With r²SCAN+rVV10, we obtain for Cs2PbZn2Se4 (C2/m, No. 12) an electric field gradient Vzz at Zn of -3.74 ×10²¹ V/m², a quadrupole asymmetry parameter for zinc of 0.46, a Zn quadrupolar coupling constant CQ (absolute value) of 11.0 MHz and a highest nuclear quadrupole resonance frequency of zinc of 3.19 MHz.
With r2SCAN, we obtain for YRhP (I41md, No. 109) an electric field gradient Vzz at Y of -1.42 ×10²¹ V/m², a quadrupole asymmetry parameter for yttrium of 0.81, an electric field gradient Vzz at Rh of 11.7 ×10²¹ V/m², a quadrupole asymmetry parameter for rhodium of 0.33, an electric field gradient Vzz at P of 0.25 ×10²¹ V/m² and a quadrupole asymmetry parameter for phosphorus of 0.70.
Calculations on Cs2PdSeS (Imm2) with r²SCAN+rVV10 yield an electric field gradient Vzz at S of -9.81 ×10²¹ V/m², a quadrupole asymmetry parameter for sulfur of 0.38, a S quadrupolar coupling constant CQ (absolute value) of 16.5 MHz and a highest nuclear quadrupole resonance frequency of sulfur of 8.42 MHz.
Calculations on Ti2MoAu (P4/mmm) with r2SCAN yield an electric field gradient Vzz at Ti of 1.73 ×10²¹ V/m², a quadrupole asymmetry parameter for titanium of 0.00, a Ti quadrupolar coupling constant CQ (absolute value) of 10.3 MHz, a highest nuclear quadrupole resonance frequency of titanium of 2.21 MHz, an electric field gradient Vzz at Mo of 9.46 ×10²¹ V/m² and a quadrupole asymmetry parameter for molybdenum of 0.00.
Calculations on Ba2Pd5In4 (Fmmm, No. 69) with r2SCAN yield an electric field gradient Vzz at Ba of -5.63 ×10²¹ V/m², a quadrupole asymmetry parameter for barium of 0.98, a Ba quadrupolar coupling constant CQ (absolute value) of 32.1 MHz, a highest nuclear quadrupole resonance frequency of barium of 18.4 MHz, an electric field gradient Vzz at In of -13.4 ×10²¹ V/m² and a quadrupole asymmetry parameter for indium of 0.37.
With r2SCAN, we obtain for LaNiAl11 (C2/m, No. 12) an electric field gradient Vzz at La of -1.75 ×10²¹ V/m², a quadrupole asymmetry parameter for lanthanum of 0.47, a La quadrupolar coupling constant CQ (absolute value) of 8.71 MHz, a highest nuclear quadrupole resonance frequency of lanthanum of 1.82 MHz, an electric field gradient Vzz at Ni of -1.06 ×10²¹ V/m² and a quadrupole asymmetry parameter for nickel of 0.23.
Calculations on Y2FeAl8 (P4/mmm) with r2SCAN yield an electric field gradient Vzz at Y of -0.49 ×10²¹ V/m², a quadrupole asymmetry parameter for yttrium of 0.00, an electric field gradient Vzz at Fe of 0.65 ×10²¹ V/m² and a quadrupole asymmetry parameter for iron of 0.00.
With r2SCAN, we obtain for La5Co2Te (I4/mcm, No. 140) an electric field gradient Vzz at Co of 1.97 ×10²¹ V/m², a quadrupole asymmetry parameter for cobalt of 0.25, a Co quadrupolar coupling constant CQ (absolute value) of 20.0 MHz, a highest nuclear quadrupole resonance frequency of cobalt of 4.25 MHz, an electric field gradient Vzz at Te of 3.55 ×10²¹ V/m² and a quadrupole asymmetry parameter for tellurium of 0.00.